DFT results

formula  space group  system  functional  remark  result
HNMe2 adsorbed on hydroxylated monoclinic ZrO2(-111), with 4.5 bridging OH per nm²  -  coverage 0.75 per nm², intact  ωB97M-V//r2SCAN+rVV10  not checked against measurements  adsorption energy (negative if bound) -1.44 eV
amorphous AlF3  -  reaction Al* + 3 F* + 2 Sn(acac)2(g) → Al vacancy + AlF(acac)2(g) + 2 SnF(acac)(g) at a top Al atom (originally bonded to 5 F), 1.39 nm² cell  r2SCAN+rVV10  this method missed its lab check on which materials etch; one site of one small amorphous model  overall reaction energy per atom removed 2.82 eV
HfO2  Pca21  Sr on Hf's site  DD-RSH-CAM  -  distance from the Sr atom to its nearest neighbour, O (charge +2) 2.37 Å; displacement of the Sr atom from the lattice site (charge +2) 0.56 Å; distance from the Sr atom to its nearest neighbour, O (charge -1) 2.31 Å; displacement of the Sr atom from the lattice site (charge -1) 0.14 Å; distance from the Sr atom to its nearest neighbour, O (charge -2) 2.24 Å; displacement of the Sr atom from the lattice site (charge -2) 0.11 Å
pristine Mo(110)  -  reaction MoO2Cl2 → MoOCl2* + O* at a full inhibitor layer of butanal (bound by butanal → C4H7O* + ½ H2; 5.9 per nm²), 1.54 nm² cell  rev-vdW-DF2//r2SCAN+rVV10  not checked against measurements  reaction energy (from the separated reactants to the adsorbed products) -1.13 eV
the gas-phase silylation Ir(CH2CHCH2)(CO)3 + SiH4 → Ir(SiH3)(CO)3 + CH3CHCH2  -  -  ωB97X-D3(BJ)  -  reaction entropy at 298 K and 1 bar 57.4 J/(mol K); zero-point contribution to the reaction enthalpy 5.1 kJ/mol
a-SiO2 (4.1 OH/nm²)  -  reaction [C6H4N3]* + Ru(tmm)(CO)3 → [C6H4N3]Ru(tmm)(CO)2* + CO (Ru(tmm)(CO)3 = tricarbonyl(trimethylenemethane)ruthenium) at a full inhibitor layer of benzotriazole (bound by benzotriazole + OH* → C6H4N3* + H2O; 2.1 per nm²), 1.45 nm² cell  rev-vdW-DF2//r2SCAN+rVV10  not checked against measurements; from a constrained structure, not a true saddle; one patch of a glass that a learned potential made; the slab has a lower form; the true top may be higher  transition-state energy (relative to the separated reactants) 0.50 eV; activation barrier (from the adsorbed state) 1.21 eV
bare Ru(0001)  -  surface Ru atom (bonded to 9 Ru, and to Cl of the adsorbate; level with the adsorbate-free surface's top heavy atom; one of 3 alike) beside the adsorbed product of the step MoO2Cl2 → MoO2Cl* + Cl*, coverage 0.99 per nm²  r2SCAN+rVV10  the product may have lower forms  shortest bond length Ru-Ru 2.56 Å; longest bond length Ru-Ru 2.74 Å; bond length Ru-Cl (to the adsorbate) 2.48 Å
oxygen vacancy near the a-Al2O3/a-In3GaZn2O8 interface  -  0.6 Å into the amorphous In3GaZn2O8 from interface 2  TASK  one site in one model; one charge is only metastable; the glass itself may hold the carrier; a lower structure may be missing; the same calculation in HSE06 missed its lab check  transition level above valence band of amorphous In3GaZn2O8 (+2/+1) 2.40 eV
gaseous Ta(NEt)Cl3  -  name: trichloro(ethylimido)tantalum  ωB97M-V//ωB97X-D3(BJ)  not checked against measurements  vertical ionization energy 9.76 eV; adiabatic ionization energy 9.20 eV; vertical electron affinity 0.83 eV; adiabatic electron affinity 1.24 eV; anion vertical detachment energy 1.83 eV
tetragonal (P42/nmc) phase of ZrO2 doped with Y on 18.8% of cation sites, with 4.69% of the O sites vacant for charge compensation  -  stress-free, one quasi-random Zr26Y6O61 cell  DFT (PBEsol)  the tetragonal cell is distorted, and is tetragonal only on average; nearer to cubic than to tetragonal  mean optical permittivity 5.30
gas-phase reaction NbCl4Br → NbCl4 + Br  -  -  ωB97M-V//PBE0-D3(BJ)  not checked against measurements  bond dissociation enthalpy at 298 K 190.7 kJ/mol; Gibbs energy of reaction at 298 K and 1 bar 149 kJ/mol; Gibbs energy of reaction at 500 K and 1 bar 121 kJ/mol; Gibbs energy of reaction at 700 K and 1 bar 93 kJ/mol
amorphous 1:4:1 indium-gallium-zinc oxide  -  Zn atom (neighbours O at 1.82, 1.97 and 1.99 Å; nearest metal Zn at 2.78 Å; 2.02 Å from the defect) at an O vacancy (charge +1; the missing O was bonded to 1 Ga and 2 Zn; nearest metals Ga at 1.8 Å, Zn at 2.0 Å, Zn at 2.3 Å, Ga at 3.2 Å and Ga at 3.5 Å)  HSE06 on r2SCAN geometries  a learned potential made the glass; this form is never the stable one in HSE06  net s spin on the atom (in its PAW sphere) 0.013 electrons; net p spin on the atom (in its PAW sphere) 0.018 electrons; net d spin on the atom (in its PAW sphere) 0.012 electrons
thermally driven rhodium ALD on (111)-oriented Rh with (η5-C5H4Et)Rh(1,5-cod) in the first half-cycle and O3 in the second  -  doses: 10 Pa for 2 s then 100 Pa for 10 s, with 5 s purges, cod: 1,5-cyclooctadiene  a mean-field microkinetic model on optB88-vdW//rev-vdW-DF2 (worse than guessing on published processes)  this model missed its lab check; the model has no sink for the precursor's carbon, so any that stays limits growth; self-limited growth  net Rh growth per cycle (300 °C) 1.4 atoms/nm²; net Rh growth per cycle (400 °C) 1.6 atoms/nm²
SiClF3(ads) → SiF3(ads) + Cl(ads) on CoSi(100) with mixed Co/Si termination  -  -  rev-vdW-DF2  DFT didn't follow the whole path  Si-Cl distance in the transition state (breaking bond) 2.14 Å; magnitude of the transition state's imaginary frequency (rigid slab) 103 cm-1; net Bader charge on the adsorbate in the transition state -0.26 e; zero-point correction to the forward barrier -0.02 eV
an isolated pair of neutral Ti and Rb atoms  -  lowest electronic state found, relative to the separate atoms  scalar-relativistic CCSD(T)  not checked against measurements  interaction energy (0.9 Å apart) 203.8 eV; interaction energy (1 Å apart) 133.2 eV; interaction energy (1.1 Å apart) 89.26 eV; interaction energy (1.2 Å apart) 60.77 eV; interaction energy (1.3 Å apart) 41.71 eV; interaction energy (1.4 Å apart) 28.77 eV
surface reaction Al(CH3CH(CH2)CH3)2(ads) + TiF4(ads) → Al(CH3CH(CH2)CH3)2F(ads) + TiF3(ads) on Al-terminated γ-TiAl(110)  -  -  rev-vdW-DF2  this method puts whole depositions too far uphill  reaction energy (each species adsorbed separately) 0.45 eV
Ag adatom on substrate-free graphene with a 5/7-ring tilt grain boundary of misorientation 21.8°  -  -  HSE06+rVV10 on r2SCAN+rVV10 geometries  the same calculation in r2SCAN+rVV10 missed its lab check  binding energy (at its deepest site, against the free atom, positive if bound) 0.23 eV; energy relative to the free atom (at the transition state for passing through) 8.26 eV; energy relative to an adatom on the pristine sheet (at its deepest site) -0.05 eV; energy relative to an adatom on the pristine sheet (at the transition state for passing through) 8.44 eV
the gas-phase reaction SnH → Sn + H  -  -  r2SCAN-D4//PBE0-D3(BJ)  spin-orbit coupling is treated only roughly  bond dissociation enthalpy at 298 K 235.2 kJ/mol
the gas-phase dissociative electron attachment e⁻ + BMe2(OMe) → BMe2 + OCH3⁻  -  -  ωB97M-V//ωB97X-D3(BJ)  not checked against measurements  thermochemical threshold energy at 0 K 4.39 eV
a-TiO2 (4.1 OH/nm²)  -  reaction O-H* + Ru(tmm)(CO)3 → O-Ru(CO)3(tmm·H)* (Ru(tmm)(CO)3 = tricarbonyl(trimethylenemethane)ruthenium) at a full inhibitor layer of acetylacetone (enol) (bound by Hacac + OH* → C5H7O2* + H2O; 2.0 per nm²), 1.46 nm² cell  ωB97M-V//r2SCAN+rVV10  not checked against measurements; from a constrained structure, not a true saddle; one patch of a glass that a learned potential made  transition-state energy (relative to the separated reactants) 0.74 eV; activation barrier (from the adsorbed state) 1.62 eV
electron-attachment-induced fragmentation of vapor-phase BFI2 into BFI⁻ and neutral I  -  -  ωB97M-V//ωB97X-D3(BJ)  not checked against measurements  thermochemical threshold energy at 0 K 1.27 eV
bare W(110)  -  reaction MoOCl4 → MoOCl3* + Cl* at a full inhibitor layer of bis(dimethylamino)dimethylsilane (bound by SiMe2(NMe2)2 → SiC4H12N* + C2H6N*; 1.3 per nm²), less one molecule per cell,, 1.48 nm² cell, gas at 10 Pa  transition-state theory on optB88-vdW//r2SCAN+rVV10  not checked against measurements; an upper limit; with estimated vibrations  log10 of the reaction probability per collision (400 °C) 0.0
Al,Ge-codoped polar orthorhombic (Pca2_1) Hf0.5Zr0.5O2 with Al on 6.25% and Ge on 3.12% of the cation sites and compensating vacancies on 1.56% of the O sites  -  stress-free, one quasi-random Zr15Hf14Al2GeO63 cell, uniform polarization reversal with the polar and spacer layers swapping roles  r2SCAN+rVV10  -  mean travel of the anions relative to the cations 0.387 Å; effective charge of an anion over its travel -1.96 e
cleavage by aqueous H3PO4 of the Ti–N bond in a Ti(OH)3-NHTi(OH)3 cluster modeling the oxidized surface of titanium nitride  -  3 further explicit waters, etchant at 1 mol/L, a path on which the metal first binds the new group  ωB97M-V/SMD//B3LYP-D4  this method missed its lab check; includes the metal's uptake of water; the metal may hold too few waters; forms with a further bridge, which can be much lower, were left out  electronic energy of the reactant complex relative to the separated reactants -89.1 kJ/mol; electronic energy of the first transition state relative to the separated reactants (Ti-O forms) -88.4 kJ/mol; electronic energy of the intermediate relative to the separated reactants (with the bond whole and a new group other than water on the metal) -153.1 kJ/mol; electronic energy of the second transition state relative to the separated reactants (Ti-N breaks) -90.1 kJ/mol; electronic energy of the product complex relative to the separated reactants -142.6 kJ/mol